Simulation summary

[r2SCAN] CuAu-ordered GaAlAs2 (space group P-4m2), interstitial Si, an ordered alloy (remark: the guest may have taken a host atom's site): distance from the Si atom to its nearest neighbour, As (charge +4) = 2.37 Å